Cu4HfZrSe6 in Pm by PET-OMat-S+D3(BJ) (machine-learned potential) => heat of formation -0.67 eV per atom
Al$_3$Co$_4$Ge$_4$Si in No. 121 by LAK (remark: doubtful: it includes the strain energy of another functional's geometry) => heat of formation 0.02 eV per atom
AlAu$_6$La$_2$ in No. 164 by WC (remark: doubtful: it includes the strain energy of another functional's geometry) => heat of formation -0.66 eV per atom
Mg$_2$Rh$_2$Si in No. 127 by r²SCAN => heat of formation -0.69 eV per atom
Cl$_4$OOsTl in No. 12, 2D form, 1L by HSE (remark: doubtful: it includes the strain energy of another functional's geometry) => heat of formation -0.73 eV per atom
BaNi$_3$P$_2$ in No. 12 by r²SCAN => heat of formation -0.74 eV per atom
Au$_4$Cd$_4$InSn$_3$ in No. 215 by MS-PBEl => heat of formation -0.25 eV per atom
Rh$_3$Ru in No. 139 by HSE (remark: doubtful: it includes the strain energy of another functional's geometry) => heat of formation 0.04 eV per atom
Ti2Ni in Fd-3m by MACE-MPA-0 (machine-learned potential) => heat of formation -0.28 eV per atom [observed: formation enthalpy = -20 kcal/mol (298 K)]
Rb2KTaNb2O9 in P3m1 by DFT-LDA => heat of formation -2.94 eV per atom
MgPb$_2$S$_3$ in No. 71 by MACE-MPA-0 (machine-learned potential) => heat of formation -0.77 eV per atom
F$_{18}$Ge$_2$SnSr$_3$ in No. 155 by GGA-PBEsol => heat of formation -3.08 eV per atom
Co$_4$Ni$_5$Pt$_4$Rh in No. 6 by SevenNet-l3i5 (machine-learned potential) => heat of formation 0.06 eV per atom
IrZr$_3$ in No. 223 by GGA-PBEsol => heat of formation -0.47 eV per atom
InBNP in Cm by GGA-PBEsol => heat of formation 0.13 eV per atom
Cd$_2$HgMgTe$_4$ in No. 82 by GGA-PBEsol => heat of formation -0.42 eV per atom
Ca$_4$Pd$_5$Zr in No. 123 by rev-vdW-DF2 (remark: doubtful: it includes the strain energy of another functional's geometry) => heat of formation -0.70 eV per atom
GePt$_5$Sc$_2$ in No. 55 by r2SCAN+D3(BJ)-ATM (remark: doubtful: it includes the strain energy of another functional's geometry) => heat of formation -1.02 eV per atom
MgO$_8$V$_2$Zn$_3$ in No. 166 by GGA-PBEsol => heat of formation -2.02 eV per atom
GePt$_2$SiZr$_2$ in No. 31 by r²SCAN => heat of formation -1.16 eV per atom
As$_4$GaIn$_5$N$_2$ in No. 8 by PET-OMAD-S (machine-learned potential) => heat of formation 0.04 eV per atom
Cu$_3$Zr$_4$ in No. 139 by MACE-MPA-0 (machine-learned potential) => heat of formation -0.14 eV per atom
IrNiY$_2$ in No. 38 by r2SCAN+rVV10 => heat of formation -0.64 eV per atom
AgGaLaSc in No. 216 by r2SCAN+SOC => heat of formation -0.42 eV per atom
HfZrMoIr in F-43m by MACE-MPA-0 (machine-learned potential) => heat of formation -0.56 eV per atom
CsRb2I3Br6 in C2/m by r2SCAN+D3(BJ) (remark: doubtful: it includes the strain energy of another functional's geometry) => heat of formation -1.33 eV per atom
michenerite (BiPdTe) by GGA-PBEsol => heat of formation -0.36 eV per atom
Ga$_2$Lu$_3$Ni$_2$Sc in No. 107 by r²SCAN => heat of formation -0.55 eV per atom
Ba$_3$Bi$_2$S$_8$ in No. 164 by MS1 => heat of formation -0.96 eV per atom
Al$_6$Co$_2$Ni$_3$Ru in No. 10 by r²SCAN (remark: doubtful: it includes the strain energy of another functional's geometry) => heat of formation -0.67 eV per atom
Ta3Mo5 in I4mm by HSE (remark: doubtful: it includes the strain energy of another functional's geometry) => heat of formation -0.14 eV per atom
La$_2$MgO$_6$Si in No. 87 by HSE => heat of formation -3.33 eV per atom